RPBE on rescaled rev-vdW-DF2 geometries gives atomic B on the stepped (211) facet of Ir (B coverage 1.4 atoms/nm², lowest-energy site) (remark: the same calculation in rev-vdW-DF2 missed its lab check on pure metals) an adsorption energy of B relative to gas-phase BH3 − 3/2 H2 (negative = exothermic) of -1.89 eV.